First-principles data

Calculations on polar orthorhombic (Pca21) Hf0.5Zr0.5O2 with Sr on 3.12% of the cation sites and compensating vacancies on 1.56% of the O sites ((001) film at +2% biaxial strain, one quasi-random Zr16Hf15SrO63 cell, uniform polarization reversal with oxygen crossing the cation planes, through Pbcm) with r2SCAN+rVV10 yield a V/N_cation at the transition state of 33.62 Å3 and a calculated VBM–CBM gap (at the transition state) of 3.52 eV.

Calculations on layered hexagonal AlN co-doped with 4.17 cat% Ga and 4.17 cat% Gd, held flat (stress-free, one quasi-random Al44Ga2Gd2N48 cell) with r2SCAN+rVV10 yield a volume per cation of 20.18 Å3 and a c/a ratio of 1.269.

Calculations on non-polar orthorhombic (Pbcn) Hf0.5Zr0.5O2 with N on 3.12% of the anion sites and F on 3.12% of the anion sites (stress-free, one quasi-random Hf16Zr16O60N2F2 cell) with r2SCAN+rVV10 yield a volume per cation of 36.60 Å3.

With r2SCAN+rVV10, we obtain for the polar Pca2₁ phase of Hf0.5Zr0.5O2 with 6.25 cat.% Er and compensating vacancies on 1.56% of O sites ((001) film at 0% biaxial strain, one quasi-random Hf15Zr15Er2O63 cell, uniform polarization reversal with the polar and spacer layers swapping roles) (remark: 4f levels left out) a V/N_cation at the transition state of 33.86 Å3 and a calculated VBM–CBM gap (at the transition state) of 4.13 eV.

Calculations on Ca- and Mo-codoped o-ZrO2 (Pca2₁), Ca at 6.25% and Mo at 6.25% of the cation sublattice (stress-free, one quasi-random Zr28Ca2Mo2O64 cell, uniform polarization reversal through the tetragonal structure) with r2SCAN+rVV10 yield a V/N_cation at the transition state of 34.30 Å3 and a calculated VBM–CBM gap (at the transition state) of 2.42 eV.

With r2SCAN+rVV10, we obtain for Y- and P-codoped o-Hf0.5Zr0.5O2 (Pca2₁), Y at 3.12% and P at 3.12% of the cation sublattice (stress-free, one quasi-random Hf15Zr15YPO64 cell, uniform polarization reversal through the tetragonal structure) a V/N_cation at the transition state of 33.73 Å3 and a calculated VBM–CBM gap (at the transition state) of 4.30 eV.

With r2SCAN+rVV10, we obtain for wurtzite GaN with Mg on 16.7% of the cation sites and Ti on 16.7% of the cation sites ((0001) film at +2% biaxial strain, one quasi-random Ga32Mg8Ti8N48 cell) a volume per cation of 23.93 Å3, a c/a ratio of 1.547, an average internal structural parameter u of 0.3876 and an average biaxial film stress σf (compressive negative) of 6.5 GPa.

With r2SCAN+rVV10, we obtain for rock-salt Al0.75Sc0.25N co-doped with 4.17 at.% Zn and 4.17 at.% Hf (cation basis) (stress-free, one quasi-random Al32Sc12Hf2Zn2N48 cell) a volume per cation of 18.63 Å3.

Calculations on antipolar orthorhombic (Pbca) Hf0.5Zr0.5O2 with Al on 12.5% of the cation sites and Mo on 6.25% of the cation sites (stress-free, one quasi-random Hf13Zr13Al4Mo2O64 cell) with r2SCAN+rVV10 yield a volume per cation of 32.34 Å3.

Calculations on antipolar orthorhombic (Pbca) ZrO2 with La on 6.25% of the cation sites and V on 6.25% of the cation sites (stress-free, one quasi-random Zr28La2V2O64 cell) with r2SCAN+rVV10 yield a volume per cation of 34.09 Å3.

With r2SCAN+rVV10, we obtain for wurtzite ZnO doped with 8.33% Ca on the cation sites ((0001) film at +2% biaxial strain, one quasi-random Zn44Ca4O48 cell, lowest unconstrained path found for polarization reversal in 48 formula units) a V/N_cation at the transition state of 24.64 Å3, a ratio of lattice constants c/a at the transition state of 1.532 and a calculated VBM–CBM gap (at the transition state) of 1.48 eV.

Calculations on layered hexagonal (held flat) GaN with Li on 4.17% of the cation sites and Hf on 8.33% of the cation sites (stress-free, one quasi-random Ga42Hf4Li2N48 cell) with r2SCAN+rVV10 yield a volume per cation of 22.61 Å3 and a c/a ratio of 1.396.

Calculations on the polar Pca2₁ phase of Hf0.5Zr0.5O2 with 12.5 cat.% Ga and compensating vacancies on 3.12% of O sites (clamped to the polar phase's (001) plane at -2% biaxial strain, in its own lowest orientation, one quasi-random Hf14Zr14Ga4O62 cell) with r2SCAN+rVV10 yield a volume per cation of 33.32 Å3 and an average biaxial film stress σf (compressive negative) of -0.3 GPa.

With r2SCAN+rVV10, we obtain for Ba- and W-codoped o-ZrO2 (Pca2₁), Ba at 6.25% and W at 6.25% of the cation sublattice (stress-free, one quasi-random Zr28Ba2W2O64 cell, lowest unconstrained path found for polarization reversal in 32 formula units) a V/N_cation at the transition state of 35.18 Å3 and a calculated VBM–CBM gap (at the transition state) of 3.09 eV.

Calculations on antipolar orthorhombic (Pbca) ZrO2 with Al on 12.5% of the cation sites and W on 6.25% of the cation sites (stress-free, one quasi-random Zr26Al4W2O64 cell) with r2SCAN+rVV10 yield a volume per cation of 32.59 Å3.

With r2SCAN+rVV10, we obtain for ZnO (wurtzite), Na content 8.33% and Y content 8.33% of cation sites (stress-free, one quasi-random Zn40Na4Y4O48 cell, lowest unconstrained path found for polarization reversal in 48 formula units) a V/N_cation at the transition state of 24.65 Å3, a ratio of lattice constants c/a at the transition state of 1.483 and a calculated VBM–CBM gap (at the transition state) of 1.42 eV.

Calculations on Pca2₁ ZrO2:N (3.12% anion-site substitution, 1.56% of O sites vacant for charge compensation) ((001) film at +2% biaxial strain, Zr32O61N2 cell, lowest unconstrained path found for polarization reversal in 32 formula units) with r2SCAN+rVV10 yield a V/N_cation at the transition state of 35.20 Å3 and a calculated VBM–CBM gap (at the transition state) of 3.64 eV.

With r2SCAN+rVV10, we obtain for antipolar orthorhombic (Pbca) Hf0.5Zr0.5O2 with Y on 12.5% of the cation sites and compensating vacancies on 3.12% of the O sites (clamped to the polar phase's (111) plane at +2% biaxial strain, in its own lowest orientation, one quasi-random Hf14Zr14Y4O62 cell) a volume per cation of 34.75 Å3 and an average biaxial film stress σf (compressive negative) of 5.4 GPa.

With r2SCAN+rVV10, we obtain for rock-salt GaN co-doped with 37.5 at.% Zn and 12.5 at.% Mo (cation basis) (stress-free, one quasi-random Ga24Zn18Mo6N48 cell) a volume per cation of 19.98 Å3.

Calculations on polar orthorhombic (Pca21) HfO2 with Sn on 6.25% of the cation sites (clamped to the polar phase's (001) plane at +2% biaxial strain, in its own lowest orientation, one quasi-random Hf30Sn2O64 cell) with r2SCAN+rVV10 yield a volume per cation of 33.90 Å3 and an average biaxial film stress σf (compressive negative) of 5.7 GPa.

Calculations on magnesium and tantalum co-doped ZrO2, antipolar orthorhombic phase (Pbca), at 6.25% and 12.5% of cation sites, respectively (stress-free, one quasi-random Zr26Ta4Mg2O64 cell) with r2SCAN+rVV10 yield a volume per cation of 33.10 Å3.

With r2SCAN+rVV10, we obtain for wurtzite AlN doped with 33.3% Y on the cation sites ((0001) film at +1% biaxial strain, one quasi-random Al32Y16N48 cell, lowest unconstrained path found for polarization reversal in 48 formula units) a V/N_cation at the transition state of 25.85 Å3, a ratio of lattice constants c/a at the transition state of 1.547 and a calculated VBM–CBM gap (at the transition state) of 2.99 eV.

With r2SCAN+rVV10, we obtain for the polar Pca2₁ phase of Hf0.5Zr0.5O2 with 12.5 cat.% Tm and compensating vacancies on 3.12% of O sites (stress-free, one quasi-random Hf14Zr14Tm4O62 cell, uniform polarization reversal with the polar and spacer layers swapping roles) (remark: 4f levels left out) a V/N_cation at the transition state of 34.14 Å3 and a calculated VBM–CBM gap (at the transition state) of 4.14 eV.

Calculations on zinc blende AlN with Ga on 12.5% of the cation sites and La on 12.5% of the cation sites (stress-free, one quasi-random Al36Ga6La6N48 cell) with r2SCAN+rVV10 yield a volume per cation of 23.15 Å3.

Calculations on wurtzite GaN doped with 8.33% In on the cation sites ((0001) film at -2% biaxial strain, one quasi-random Ga44In4N48 cell, lowest unconstrained path found for polarization reversal in 48 formula units) with r2SCAN+rVV10 yield a V/N_cation at the transition state of 23.11 Å3, a ratio of lattice constants c/a at the transition state of 1.719 and a calculated VBM–CBM gap (at the transition state) of 2.09 eV.

With r2SCAN+rVV10, we obtain for the polar Pca2₁ phase of ZrO2 with 6.25 cat.% Ga and compensating vacancies on 1.56% of O sites (clamped to the polar phase's (001) plane at -3% biaxial strain, in its own lowest orientation, one quasi-random Zr30Ga2O63 cell) a volume per cation of 33.25 Å3 and an average biaxial film stress σf (compressive negative) of -4.8 GPa.

With r2SCAN+rVV10, we obtain for sphalerite-structure AlN:(Be,Ti) with 8.33 at.% Be and 8.33 at.% Ti relative to all cations (stress-free, one quasi-random Al40Be4Ti4N48 cell) a volume per cation of 20.68 Å3.

With r2SCAN+rVV10, we obtain for La- and P-codoped o-HfO2 (Pca2₁), La at 3.12% and P at 3.12% of the cation sublattice (stress-free, one quasi-random Hf30LaPO64 cell) a volume per cation of 33.59 Å3 and a ⟨δ_polar⟩ of the anions from fluorite sites of 0.256 Å.

With r2SCAN+rVV10, we obtain for AlN (wurtzite), Ca content 8.33% and Ti content 8.33% of cation sites ((0001) film at +2% biaxial strain, one quasi-random Al40Ca4Ti4N48 cell, uniform polarization reversal through the layered hexagonal structure) a V/N_cation at the transition state of 19.93 Å3, a ratio of lattice constants c/a at the transition state of 1.349 and a calculated VBM–CBM gap (at the transition state) of 1.30 eV.

With r2SCAN+rVV10, we obtain for layered hexagonal (held flat) GaN with Li on 12.5% of the cation sites and Zr on 25% of the cation sites (stress-free, one quasi-random Ga30Zr12Li6N48 cell) a volume per cation of 23.79 Å3 and a c/a ratio of 1.335.

With r2SCAN+rVV10, we obtain for Hf,C-codoped wurtzite Al0.75Sc0.25N with 4.17% of the cation sites occupied by Hf and 4.17% of the anion sites by C (stress-free, one quasi-random Al34Sc12Hf2C2N46 cell, lowest unconstrained path found for polarization reversal in 48 formula units) a V/N_cation at the transition state of 23.04 Å3, a ratio of lattice constants c/a at the transition state of 1.507 and a calculated VBM–CBM gap (at the transition state) of 2.92 eV.

Calculations on zinc blende ZnO with Ca on 41.7% of the cation sites (stress-free, one quasi-random Zn28Ca20O48 cell) with r2SCAN+rVV10 yield a volume per cation of 27.38 Å3.